Computed values

molybdenum cobalt nickel silicide Mo₂CoNiSi₂ (space group No. 160), (112̄0) surface, 5.8 Å film
functional: DFT (PBEsol)
specific surface energy: 2.13 J/m^2